First-principles data

| Crystal | Method | Remark | Result |
|---|---|---|---|
| fcc silver (100) on monoclinic CuNbO3 (110) | r2SCAN+rVV10 with HSE06 band edges | this method failed a lab check: a barrier's change between two metals on one substrate | electron barrier 0.222 eV; hole barrier 2.02 eV |
| Im-3m Na(110) on P42/mnm GeO2(110) | r2SCAN+rVV10 with HSE06 band edges | this method failed a lab check: a barrier's change between two metals on one substrate | electron barrier 1.29 eV; hole barrier 2.46 eV |
| magnesium (0001)/gallium telluride monolayer junction | r2SCAN+rVV10 with HSE06 band edges | this method failed a lab check: a barrier's change between two contacts, against spectra | electron barrier 0.435 eV; hole barrier 1.69 eV |
| hexagonal scandium diboride (11-20) on titanium dioxide (112) (I41/amd) | r2SCAN+rVV10 with HSE06 band edges | this method failed a lab check: a barrier's change between two metals on one substrate | electron barrier 0.143 eV; hole barrier 3.45 eV |
| Fm-3m Au(110) on R-3m KLuS2(10-14), fit 2 | r2SCAN+rVV10 with HSE06 band edges | this method failed a lab check: a barrier's change between two metals on one substrate | electron barrier 1.24 eV; hole barrier 2.04 eV |
| a-Nb0.5Zr0.5O1.64N0.41 on a 4H-SiC substrate | r2SCAN with hybrid band edges | a learned potential made the glass; this method failed a lab check: barrier for electrons | electron barrier -0.601 eV |
| B2 HoMg (100) on tetragonal AgYTe2 (100) | r2SCAN+rVV10 with HSE06 band edges | this method failed a lab check: a barrier's change between two metals on one substrate; 4f levels left out | electron barrier 0.281 eV; hole barrier 1.16 eV |
| cubic scandium trialuminide (100) on hexagonal beryllium oxide (11-20) | r2SCAN+rVV10 with HSE06 band edges | this method failed a lab check: a barrier's change between two metals on one substrate | electron barrier 4.31 eV; hole barrier 5.29 eV |
| Cmcm ZrGe2(010) on P-421m AgYTe2(100) | r2SCAN+rVV10 with HSE06 band edges | this method failed a lab check: a barrier's change between two metals on one substrate | electron barrier 0.854 eV; hole barrier 0.583 eV |
| hexagonal hafnium diboride (0001) on cubic indium phosphide (111)B | r2SCAN+rVV10 with HSE06 band edges | this method failed a lab check: a barrier's change between two metals on one substrate | electron barrier 0.265 eV; hole barrier 1.12 eV |
| monolayer MoS2 on Ta(110) | r2SCAN+rVV10 with HSE06 band edges | the sheet didn't stay whole; this method failed a lab check: a barrier's change between two contacts, against spectra | electron barrier 0.889 eV; hole barrier 1.19 eV |
| bcc niobium (110) on cubic sodium selenide (111), fit 2 | r2SCAN+rVV10 with HSE06 band edges | this method failed a lab check: a barrier's change between two metals on one substrate | electron barrier 0.627 eV; hole barrier 2.32 eV |
| cubic titanium nitride (100) on hexagonal indium nitride (11-20) | r2SCAN+rVV10 with HSE06 band edges | this method failed a lab check: a barrier's change between two metals on one substrate | electron barrier -0.809 eV; hole barrier 1.49 eV |
| Fm-3m ZrN(100) on R-3 MgPSe3(0001) | r2SCAN+rVV10 with HSE06 band edges | this method failed a lab check: a barrier's change between two metals on one substrate | electron barrier 0.783 eV; hole barrier 2.22 eV |
| cubic trivanadium silicide (111) on hexagonal Al5C3N (0001) | r2SCAN+rVV10 with HSE06 band edges | this method failed a lab check: a barrier's change between two metals on one substrate | electron barrier 0.372 eV; hole barrier 1.93 eV |
| I41/amd Sn(110) on P3121 Te(10-10) | r2SCAN+rVV10 with HSE06 band edges | this method failed a lab check: a barrier's change between two metals on one substrate | electron barrier 0.313 eV; hole barrier 0.0990 eV |